Computed values

GFN1-xTB (tight binding) predicts that ordered In$_{0.2}$Ga$_{0.4}$Al$_{0.4}$As in I-4m2, No. 119 (ε = +3% along [110], all other strain components zero) (remark: without LO-TO splitting) has a highest optical phonon frequency at Γ of 323 cm^-1.
LDA gives CuC$_{2}$N$_{3}$ in Cmcm, No. 63 (+2% biaxial (001) strain at constant perpendicular cell length) a calculated band-gap energy of 2.44 eV.
PBEsol gives ordered Rb$_{0.5}$K$_{0.5}$Ba$_{0.5}$Sr$_{0.5}$I$_{3}$ in R3, No. 146 an average electron effective mass of 0.33 m0.
PET-OMAD-S (machine-learned potential) gives Zr$_{3}$Mo$_{3}$C$_{4}$ in C2, No. 5 a formation energy of -0.45 eV atom⁻¹.
BEEF-vdW predicts that In3BN2P2 in P-4m2 has a V/N of 17.3 Å³ per atom.
r2SCAN gives Rb$_{3}$K$_{3}$TeS$_{2}$Se$_{3}$ in R3, No. 146 (uniaxial strain ε = -0.75% along [1-100]) a strain-induced change in total energy of 0.145 meV atom⁻¹ and a uniaxial stress (tension positive) of -0.163 GPa.
HSE06 gives HfGeS2 in R-3m a formation energy of -0.96 eV atom⁻¹.
HSE06 predicts that SnSTe in I2$_{1}$2$_{1}$2$_{1}$, No. 24 (uniaxial strain ε = -3% along [100]) has a V/N of 35.3 Å³ per atom.
Stillinger-Weber (force field) predicts that ordered Cd$_{0.4}$Hg$_{0.6}$Te in R3m, No. 160 has a B$_{0}$ of 42 GPa.
r2SCAN predicts that YLu$_{3}$O$_{8}$ in Cm, No. 8 has a calculated band-gap energy of 4.34 eV.
r2SCAN gives TaSiC$_{2}$ in P6$_{3}$mc, No. 186 a formation energy of -0.01 eV atom⁻¹.
HSE06 predicts that K$_{3}$BO$_{3}$ in P6$_{3}$/m, No. 176 has a calculated band-gap energy of 2.62 eV.
r2SCAN gives Sr$_{2}$AlSbO$_{6}$ in I4/m, No. 87 a formation energy of -2.79 eV atom⁻¹.
HSE06 predicts that Ba$_{2}$CaSb$_{2}$ in P-3m1, No. 164 has a calculated minimum direct band gap of 1.032 eV.
HSE06 gives Pb$_{2}$O$_{3}$ in P2$_{1}$/c, No. 14 a calculated band-gap energy of 2.00 eV.
r2SCAN predicts that NiLi$_{7}$ in Fm-3m, No. 225 (lattice fixed to that of NiAg$_{7}$) has a N(E) within ~0.2 eV of E$_{F}$ of 0.405 states/eV per atom and a largest on-site spin moment of 0.056 Bohr magnetons.
MACE-MPA-0 (machine-learned potential) predicts that LiLu$_{2}$O$_{3}$H in Immm, No. 71 has a V/N of 9.9 Å³ per atom.
r2SCAN gives KGaSe$_{2}$ in C2/c, No. 15 (ε$_{biax}$ = +0.8% in the (001) plane) a softest optical mode frequency at q = 0 (negative if unstable) of 23.47 cm^-1, a mean high-frequency relative permittivity of 4.173 and a zero-frequency electronic refractive index (directional average) of 2.043.
r2SCAN predicts that InGa$_{4}$BSb$_{6}$ in P3m1, No. 156 has a V/N of 28.1 Å³ per atom.
DSH predicts that KAlS2 in I-42d (on the lattice of KAlSe2) has a calculated band-gap energy of 5.23 eV.
HSE06 predicts that ordered Sc$_{0.5}$Al$_{0.5}$N in I4$_{1}$/amd, No. 141 (ε$_{biax}$ = +0.75% in the (001) plane) has a calculated minimum direct band gap of 2.169 eV.
HSE06 gives PdPtAuCu2 in Cm a N(E) within ~0.4 eV of E$_{F}$ of 0.278 states/eV per atom.
PBEsol gives LaTi$_{2}$CoPd in I4mm, No. 107 a calculated band-gap energy of 0.00 eV.
rev-vdW-DF2 gives zinc-blende BeSe a lattice thermal conductivity at 300 K, averaged over x, y and z of 103.3 W m⁻¹ K⁻¹ and a κ$_{l}$,avg (300 K, no isotope scattering) of 245.7 W m⁻¹ K⁻¹.
PBEsol predicts that CsNa4H5 in C2/m has an average electron effective mass of 0.72 m0.
BLYP gives ordered CaC$_{2}$N$_{2}$Se$_{0.5}$S$_{1.5}$ in P1, No. 1 (remark: doubtful) a m$_{h}$* (harmonic average over directions) of 1.729 m0.
PET-OMat-S+D3(BJ) (machine-learned potential) gives Ca$_{2}$VI$_{6}$ in P-31m, No. 162 a formation energy of -1.52 eV atom⁻¹.
r2SCAN gives Lu$_{3}$As$_{2}$Bi in P-3m1, No. 164 (remark: without LO-TO splitting) a highest optical phonon frequency at Γ of 193 cm^-1.
HSE06 predicts that ordered CoNiGe$_{0.5}$Si$_{0.5}$ in P4mm, No. 99 (remark: doubtful) has a V/N of 12.2 Å³ per atom.
MACE-MPA-0 (machine-learned potential) predicts that AuAlS$_{2}$ in P4$_{2}$/m, No. 84 has a formation energy of -0.69 eV atom⁻¹.
HSE06+BSE predicts that ZnAl$_{2}$S$_{4}$ in P-42m, No. 111 has a n at 589 nm including e–h interaction of 2.445.
HSE06 predicts that Y2TiNbSi2 in P-4m2 has a total magnetic moment per atom of 0.05 μB/atom.